Mn<sub>6</sub>FeSnN<sub>2</sub> (P4/mmm, No. 123) | r²SCAN | absolute value of the spin moment μ<sub>S</sub> at the Fe site (SOC included) 3.02 μB | total spin moment (SOC included) 17.23 μB per formula unit
K<sub>2</sub>CrS<sub>3</sub> (C2/c, No. 15) | r2SCAN+rVV10 | calculated VBM–CBM gap 0.51 eV
cubic perovskite caesium manganese chloride | r2SCAN+U+rVV10 | principal EFG component V<sub>zz</sub> at the Cs site 0.00 ×10²¹ V/m² | principal EFG component V<sub>zz</sub> at the Mn site 0.00 ×10²¹ V/m² | principal EFG component V<sub>zz</sub> at the Cl site 10.4 ×10²¹ V/m² | EFG asymmetry (Cl) 0.00 | magnitude of the Cl quadrupole coupling constant 20.6 MHz | highest pure quadrupole resonance frequency of chlorine 10.3 MHz
Cs2AuF6 (I4/mmm) | r2SCAN shifted to the HSE06 gap | refractive index at 589 nm (E ⊥ c) 1.70 | n<sub>c</sub>(589 nm) 1.68